crystal & system & method & remark & ΔE$_{des}$ [eV] \\
\hline
otherwise clean InAs(110) & reaction C2H5* → C2H5(g) (desorption of a radical) at a surface In atom, a neighbouring As bears nothing, 1.57 nm² cell & HSE06-D3(BJ)//r2SCAN+rVV10 & not checked against measurements & 0.94 \\
otherwise H-covered diamond(110) & reaction Cl* → Cl(g) (desorption of a radical) at a surface C atom, a neighbouring C bears H, 1.07 nm² cell & HSE06-D3(BJ)//r2SCAN+rVV10 & not checked against measurements & 3.20 \\